Calculated properties

[PET-OMat-S (machine-learned potential)] antimony phosphide in C2/m: cell volume per atom = 28 Å3/atom
[DFT-PBEsol] TiNb3CrN5 in Imm2: cell volume per atom = 10 Å3/atom
[BEEF-vdW] Zr2Fe3Ni in R-3m (remark: not the ground state; doubtful): cell volume per atom = 14 Å3/atom
[r2SCAN+D3(BJ)] SnPt3S3Se5 in Pm, (001) biaxial strain, ε = +1%: cell volume per atom = 22 Å3/atom
[TM] FeIr3 in Pm-3m (remark: not the ground state; doubtful): cell volume per atom = 13 Å3/atom
[DFT-PBEsol] AgCu2O4 in Imma: cell volume per atom = 13 Å3/atom
[DFT (r2SCAN)] La3Zn4Sn2 in C2/m: cell volume per atom = 25 Å3/atom
[MACE-MPA-0 (machine-learned potential)] Ba2TlPCl2 in P-6m2, -0.75% strain applied along the [1-100] axis: cell volume per atom = 36 Å3/atom
[DFT-PBEsol] spinel cadmium gallate in Fd-3m, 4 GPa: cell volume per atom = 11 Å3/atom
[PET-OMat-S (machine-learned potential)] FePS in P2_1/c: cell volume per atom = 13 Å3/atom
[SevenNet-l3i5 (machine-learned potential)] Tl2PdF3Br in Amm2: cell volume per atom = 24 Å3/atom
[DFT-PBEsol] Mg3RuAu2 in P4/mmm: cell volume per atom = 16 Å3/atom
[rVV10] C5FeSe5 in C2/c, (100) biaxial strain, ε = -1%: cell volume per atom = 24 Å3/atom
[PET-OMat-S (machine-learned potential)] BeMg2SeTe2 in Imm2, +2.4% biaxial strain in the (010) plane: cell volume per atom = 29 Å3/atom
[rev-vdW-DF2] Sb4Se2S3 in C2/c: cell volume per atom = 30 Å3/atom
[Stillinger-Weber (force field)] ordered CdSe0.5S0.25Te0.25 in Cm: cell volume per atom = 28 Å3/atom